Simulation summary

| compound | space group | method | V/N [Å^3/atom] |
|---|---|---|---|
| cubic MoNi3Te4 | P-43m | r²SCAN | 24 |
| monoclinic TcP2O7 | P21 | r²SCAN | 13 |
| Ni5Si2 | Cccm | r²SCAN | 11 |
| tetragonal AlCs2HF4 | P4/mmm | r²SCAN | 21 |
| tetragonal Cu8Ni4Y | I4/mmm | r²SCAN | 12 |
| Zr3Fe8In | R3m | r²SCAN | 15 |
| tetragonal Al7AuLa2 | P4mm | r²SCAN | 21 |
| monoclinic Ni5Ge | C2/m | r²SCAN | 11 |